Computed values

Formula	System	Method	Remark	Result
asymmetric 61.9° grain boundary (1 -5 5)/(-7 -1 1) (Σ17) in A15 Mo3Si	-	PBEsol + Landauer transport	the same calculation in r2SCAN missed its lab check on pure metals' clean boundaries; may not be converged	RA 1.73 fΩ m²; 1 − T̄ for electrons incident from the (1 -5 5) grain (T̄ = mean transmission probability) 56.5 %; 1 − T̄ for electrons incident from the (-7 -1 1) grain (T̄ = mean transmission probability) 58.2 %; Landauer conductance divided by cross-sectional area 0.3316 ×10¹⁵ S/m²
CSL Σ=3 asymmetric tilt boundary in fcc Ag, with (55-7) of one grain facing (-1-13) of the other and a common [1-10] tilt axis	-	LAK + Landauer transport	the same calculation in r2SCAN missed its lab check; may depend on the cell's size	RA 0.0954 fΩ m²; 1 − T̄ for electrons incident from the (55-7) grain (T̄ = mean transmission probability) 7.48 %; 1 − T̄ for electrons incident from the (-1-13) grain (T̄ = mean transmission probability) 7.84 %; Landauer conductance divided by cross-sectional area 0.8030 ×10¹⁵ S/m²
Σ3 (110)/(114)[1-10] asymmetric tilt grain boundary in rock-salt HfN	-	r2SCAN + Landauer transport	this method missed its lab check on pure metals' clean boundaries; may include another fault beside the boundary; a lower structure may exist; may not be converged	RA 1.81 fΩ m²; 1 − T̄ for electrons incident from the (110) grain (T̄ = mean transmission probability) 67.9 %; 1 − T̄ for electrons incident from the (114) grain (T̄ = mean transmission probability) 66.5 %; Landauer conductance divided by cross-sectional area 0.3711 ×10¹⁵ S/m²
(10-16) symmetric tilt grain boundary about the [1-210] axis in hcp Ti	-	PBEsol + Landauer transport	the same calculation in r2SCAN missed its lab check; its magnetic state is unsure	RA 2.17 fΩ m²; mean electron reflection probability 60.6 %; Landauer conductance divided by cross-sectional area 0.2794 ×10¹⁵ S/m²
hcp Ru(0001) / 4 atomic planes of bcc Nb(110) / hcp Ru(0001) junction	listed from the bottom up, matched at 11:9:11 surface cells, strained by up to 0.2%, each crystal's close-packed rows turned from the last one's by 5° then 5°	PBEsol + Landauer transport	the same calculation in r2SCAN missed its lab check on sharp joins of pure metals; an idealized interface	RA 1.31 fΩ m²; mean electron reflection probability 68.8 %; Landauer conductance divided by cross-sectional area 0.5245 ×10¹⁵ S/m²
the Σ33 (225)[1-10] symmetric tilt grain boundary in fcc Cu	-	PBEsol + Landauer transport	the same calculation in r2SCAN missed its lab check; may include another fault beside the boundary; may depend on the cell's size	RA 0.0869 fΩ m²; mean electron reflection probability 8.98 %
(21-33) twin boundary of TiB2 with the AlB2 structure	-	LAK + Landauer transport	the same calculation in r2SCAN missed its lab check on pure metals' clean boundaries	RA 4.41 fΩ m²; mean electron reflection probability 59.8 %; Landauer conductance divided by cross-sectional area 0.1355 ×10¹⁵ S/m²